Calculated properties

Compound & Case & Theory & Remark & Result \\
\hline
vacant O site with S introduced at the defect near the boundary between HfO$_{2}$ and (001)-oriented Si & located 0.3 Å into the amorphous HfO$_{2}$ film from interface 1, the upper (001) silicon surface & HISS & one site in one model; the defect moves or rebonds away from this site; a nearby site is lower; includes a wider rearrangement of the stack; not checked against measurements & binding energy (positive if bound) relative to a free S atom (Fermi level at the VBM of Si) 6.26 eV; binding energy (positive if bound) relative to a free S atom (Fermi level at mid-gap of Si) 4.85 eV \\
near-interface Ga dangling bond (three N neighbours) with an extra S, SiO$_{2}$ on polar-face GaN & 0.7 Å inside GaN from interface 1, SiO$_{2}$/GaN on the (0001) Ga face & HISS & one site in one model; the site was built around H, so may be tight; a lower structure may be missing; the passivant doesn't stay bonded at the defect; the defect moves or rebonds away from this site; its rebonding leaves an atom further out short of a bond; its depth differs with its charge; not checked against measurements & binding energy (positive if bound) relative to a free S atom (Fermi level at the VBM of GaN) 3.40 eV \\
O vacancy with added S near the interface of HfO2/SiO2 on Si0.75Ge0.25(001) strained to Si & in amorphous SiO$_{2}$, 0.1 Å from interface 1, where SiO$_{2}$ meets the top (001) surface of Si$_{0.75}$Ge$_{0.25}$ & r2SCAN & one site in one model; not checked against measurements & binding energy (positive if bound) relative to a free S atom (charge 0 before and after) 3.86 eV; binding energy (positive if bound) relative to a free S atom (Fermi level at the VBM of Si0.75Ge0.25) 3.86 eV; binding energy (positive if bound) relative to a free S atom (Fermi level at mid-gap of Si0.75Ge0.25) 3.86 eV; binding energy (positive if bound) relative to a free S atom (Fermi level at the CBM of Si0.75Ge0.25) 3.86 eV \\
complex of added sulfur and a trivalent carbon center (back-bonded to three Si) near the interface in SiO$_{2}$-covered polar-face 4H-SiC & at a depth of 1.0 Å in 4H-SiC, measured from interface 2 between its C face (000$\bar{1}$) and SiO$_{2}$ & HISS & one site in one model; the site was built around H, so may be tight; a lower structure may be missing; not checked against measurements & binding energy (positive if bound) relative to a free S atom (charge +1 before and after) 2.49 eV; binding energy (positive if bound) relative to a free S atom (charge 0 before and after) 1.59 eV; binding energy (positive if bound) relative to a free S atom (charge -1 before and after) 1.77 eV; binding energy (positive if bound) relative to a free S atom (Fermi level at the VBM of 4H-SiC) 2.33 eV; binding energy (positive if bound) relative to a free S atom (Fermi level at mid-gap of 4H-SiC) 1.59 eV; binding energy (positive if bound) relative to a free S atom (Fermi level at the CBM of 4H-SiC) 1.77 eV \\
(Si2O)≡Si• + S near the interface of HfO$_{2}$/SiO$_{2}$ on Si(001) & in the silicon layer, 0.5 Å away from interface 4 with SiO$_{2}$, bottom (001) face & r2SCAN & one site in one model; the site was built around H, so may be tight; a lower structure may be missing; its depth differs with its charge; not checked against measurements & binding energy (positive if bound) relative to a free S atom (charge -1 before and after) 4.91 eV; binding energy (positive if bound) relative to a free S atom (Fermi level at mid-gap of Si) 4.45 eV; binding energy (positive if bound) relative to a free S atom (Fermi level at the CBM of Si) 4.82 eV \\
N vacancy with added S near the Al$_{2}$O$_{3}$/GaN(0001) interface & 1.5 Å inside GaN from interface 1, Al$_{2}$O$_{3}$/GaN on the (0001) Ga face & HSE06 & one site in one model; its depth differs with its charge; not checked against measurements & binding energy (positive if bound) relative to a free S atom (charge -1 before and after) 2.68 eV \\
near-interface V_O–S defect in the o-Hf$_{0.5}$Zr$_{0.5}$O$_{2}$(100)/a-SiO$_{2}$ stack & depth into orthorhombic Hf$_{0.5}$Zr$_{0.5}$O$_{2}$ from interface 1: 0.3 Å & r2SCAN & one site in one model; not checked against measurements & binding energy (positive if bound) relative to a free S atom (charge +2 before and after) 1.37 eV; binding energy (positive if bound) relative to a free S atom (charge +1 before and after) 3.05 eV; binding energy (positive if bound) relative to a free S atom (charge 0 before and after) 3.89 eV; binding energy (positive if bound) relative to a free S atom (charge -1 before and after) 3.50 eV; binding energy (positive if bound) relative to a free S atom (Fermi level at the VBM of orthorhombic Hf0.5Zr0.5O2) 1.37 eV; binding energy (positive if bound) relative to a free S atom (Fermi level at mid-gap of orthorhombic Hf0.5Zr0.5O2) 2.26 eV \\